formula	symmetry	functional	compression modulus [GPa]
CuAgNi4	Amm2, no. 38	DFT-PBEsol	186
AuPd2Sr4	R-3m, no. 166	PET-OMAD-S (machine-learned potential)	35
MgCd3Po4	P-43m	DFT-PBEsol	34
ordered Mo3Sn0.5Ge0.5	P4/mmm, no. 123	DFT-HSE06	242